alpha-aluminum(III) oxide (No. 167), Rh on the Al site, net spin 1 μB at charge -1 and 2 μB at charge -2 by HSE06 (remark: such values missed their lab check) → structural relaxation energy of the q = -1 state from the atomic positions of the q = -2 state 1.61 eV, dimensionless Huang–Rhys coupling constant S for the defect relaxing in charge state -1 from its charge -2 geometry 26, effective phonon energy ħΩ in charge state -1, along the -1/-2 configuration coordinate 55 meV, structural relaxation energy of the q = -2 state from the atomic positions of the q = -1 state 1.67 eV, dimensionless Huang–Rhys coupling constant S for the defect relaxing in charge state -2 from its charge -1 geometry 29, effective phonon energy ħΩ in charge state -2, along the -1/-2 configuration coordinate 51 meV
HfO₂/SiO₂ (Al-doped) on Si(001), O atom (bonded to 4 Hf at 2.08 to 2.42 Å; 4.8 Å into the amorphous HfO2 from the SiO2/HfO2 interface nearest the channel's upper face) in a stack by r2SCAN ΔSCF on HSE06 geometries (remark: atoms' shifts narrowly missed their lab check; one small model of the interface; a final state kept from drawing electrons into an empty level; includes this model's interface dipole) → ΔEB(O 1s) relative to the average inside the amorphous SiO₂ on the upper channel face -0.84 eV
CH₂NH adsorbed on the Al/Co-terminated CoAl(110) surface by detailed balance with unit sticking on rev-vdW-DF2 (remark: this method missed its lab check on binding energies) → log10 of the desorption rate constant in s⁻¹ at 200 °C -3.1, log10 of the desorption rate constant in s⁻¹ at 300 °C 0.6, log10 of the desorption rate constant in s⁻¹ at 400 °C 3.1
aqueous cleavage of the B-N bond of B(NH2)(OH)-NHB(NH2)2 (a cluster model of boron nitride) by HF2⁻, 3 further explicit waters, etchant at 1 mol/L, associative path by LC-ωPBE-D3(BJ)/SMD//B3LYP-D4 (remark: this method missed its lab check; the change with temperature is unreliable) → common logarithm of the transition-state theory (TST) rate per bond per second in 1 molar etchant at 80 °C 2.6
polar orthorhombic (Pca21) Hf₀.₅Zr₀.₅O₂ with Mg on 9.38% of the cation sites and compensating vacancies on 4.69% of the O sites, stress-free, one quasi-random Zr15Hf14Mg3O61 cell by PBEsol → mean strain-clamped static permittivity, electronic plus ionic 26.5, εa at fixed strain (static, long axis) 21.5, low-frequency dielectric constant along [010], clamped cell 26.4, ε33^S (static, polar axis c) 31.5
4H-carborundum (No. 186), pair made of an interstitial F atom and a Si vacancy, 4H polytype, charge 0, spin 3/2, on the hexagonal site of Si, about Cs symmetry, nucleus: Si with 4 C at 1.83 to 1.90 Å, 1.83 Å from the atom with the most spin, mean of 4 alike by r2SCAN on HSE06 geometries (remark: a state with opposed spins is lower; not HSE06's ground state) → ∫(ρ↑ − ρ↓) dV over the atom's Voronoi cell 0.009 electrons
Sc/F co-doped o-ZrO₂ (nonpolar Pbcn, Sc on 6.25% of cation sites, F on 3.12% of anion sites), stress-free, one quasi-random Zr30Sc2O62F2 cell by r2SCAN (remark: not checked against measurements) → relative energy with respect to the ferroelectric Pca2_1 phase 76.4 meV per formula unit
wurtzite ZnO (P63mc), As on O's site, charge +1, spin 1, about C1 symmetry, nucleus: O with 4 Zn at 1.92 to 1.99 Å, 3.31 Å from the atom with the most spin by r2SCAN on HSE06 geometries (remark: in a test radical the isotropic part was over 25% off the all-electron value) → ¹⁷O isotropic hyperfine coupling constant -8.59 MHz, oxygen-17 anisotropic hyperfine constant b, defined by A∥ = a + 2b -4.51 MHz
2H-tungsten(IV) sulfide, C on the S site, 2H polytype, at the measured lattice, charge 0, atom: S with 3 W at 2.39 to 2.41 Å, 4.0 Å from the defect by r2SCAN → QTAIM atomic charge of S in the ground state -0.70 e, Δq_Bader(S) relative to the pristine bulk -0.01 e
OH⁻-mediated Si–N bond breaking in the Si(OH)₂F-NHSiH₃ cluster model of silicon nitride in water, 3 further explicit waters, etchant at 1 mol/L, associative path by ωB97M-V/SMD//B3LYP-D4 (remark: this method missed its lab check; ωB97M-V's Si-N barriers are far below those from measured etch rates) → gas-phase electronic term ΔE‡_gas of the Gibbs energy of activation at 25 °C 44.7 kJ mol⁻¹, implicit solvation term in ΔG‡ (25 °C) 0.8 kJ mol⁻¹, zero-point vibrational energy (ZPVE) contribution to the Gibbs energy of activation at 25 °C -1.6 kJ mol⁻¹, thermal enthalpy component of the free energy barrier at 25 °C -4.8 kJ mol⁻¹, −TΔS contribution to ΔG‡ at 25 °C 10.7 kJ mol⁻¹
amorphous indium zinc oxide with an atomic In:Zn ratio of 1:3, O atom (bonded to 2 In and 2 Zn; 3.18 Å from the defect) at an O vacancy holding one H (charge +1; as H on metal; the missing O was bonded to 2 In and 2 Zn; nearest metals Zn at 1.8 Å, In at 2.2 Å, In at 2.4 Å, Zn at 2.6 Å and Zn at 3.0 Å) by LAK on r2SCAN geometries (remark: such values missed their lab check; a learned potential made the glass; the sign means little, as η is near 1) → nuclear quadrupole coupling constant C_Q of ¹⁷O -2.85 MHz
gaseous SbMe, name: methylantimony by ωB97M-V//ωB97X-D3(BJ) → cation energy change on optimisation from the neutral molecule's geometry -0.04 eV, ΔE_relax (anion, neutral geometry → anion geometry) -0.03 eV